First-principles data

Task: estimate the HSE12 result for the (10-10) surface of MnNi3Zn2 in P-3m1 (10.4 Å film) (remark: doubtful: it includes the strain energy of another functional's geometry).
Answer: specific surface energy 1.8 J/m2

Q: What does LDA give for sinoite (Si2N2O)?
A: The theoretical largest gap near E_F is 4.904 eV and the theoretical energy separation between the highest filled and lowest empty states is 4.904 eV.

Task: estimate the r2SCAN+SOC result for Pd3Se(100) surface in #63 (t_film = 3.8 Å).
Answer: vacuum work function 4.4 eV

Q: What does PBEsol give for neutral H at an interstitial site in Ti8AlC4 in #12 (simulation box of 26 atoms) (remark: doubtful: it relaxed to a cell whose proportions differ from the given one's by over 8%)?
A: The electronic DOS in a window of about ±0.4 eV centered on the Fermi energy is 0.560 states/eV per atom.

Q: What does LDA give for the (110) surface of MoCr in Pm-3m (10.5 Å film) (remark: doubtful: it includes the strain energy of another functional's geometry)?
A: The specific surface energy is 3.4 J/m2.

Q: What does PBEsol give for Ta4V4FeCo3 in #89?
A: The average volume per atom is 14 Å3/atom.

Q: What does r2SCAN+rVV10 give for SrLa2S2F4 in I4/mmm?
A: The theoretical largest gap near E_F is 2.186 eV and the theoretical energy separation between the highest filled and lowest empty states is 2.186 eV.

Q: What does HSE06 give for LiBeN(001) surface in #14 (t_film = 11.8 Å)?
A: The EA is 3.0 eV.

Task: estimate the HSE06 result for Ag2ZnSiS4(010) surface in #31 (t_film = 13.8 Å).
Answer: EA 3.2 eV

Q: What does HSE06 give for the (100) surface of Ta2Ru5As in Pbam (13.5 Å film) (remark: doubtful: it includes the strain energy of another functional's geometry)?
A: The specific surface energy is 2.9 J/m2.

Task: estimate the PBEsol result for a neutral Ba vacancy in Ba4P2S in I41/amd (28-atom cell) (remark: doubtful: differences from other cells or methods may come from unequal k-meshes, smearings or other settings).
Answer: maximum spin magnetic moment on a single atom 0.427 μB

Task: estimate the r²SCAN result for a Br dopant on a Te site (site 4 of 4) in a sheet of ZrTiSe2Te2 (1 out of 12) (remark: doubtful).
Answer: electronic DOS in a window of about ±0.4 eV centered on the Fermi energy 0.447 states/eV per atom

Task: estimate the HSE06 result for Rb2Au2SeTe in #38 (remark: doubtful: the cells may differ in a second way, such as a distortion that only some of them made, so their differences needn't come from the stated change).
Answer: theoretical band gap 2.6 eV

Task: estimate the HSE06 result for a Zn dopant on an In site (6-fold site) in In2HfSe3 in #11 (1 out of 8) (remark: doubtful: it includes the strain energy of another functional's geometry).
Answer: energy of substitution 1.1 eV

Q: What does HISS give for NiAgCu3 in Cm?
A: The electronic DOS in a window of about ±0.4 eV centered on the Fermi energy is 0.224 states/eV per atom, the spin polarization near E_F is -5.13 % and the maximum spin magnetic moment on a single atom is 0.979 μB.

Task: estimate the PBEsol result for Au3InAl(001) surface in #11 (t_film = 16.1 Å).
Answer: electronic DOS in a window of about ±0.2 eV centered on the Fermi energy 0.293 states/eV per atom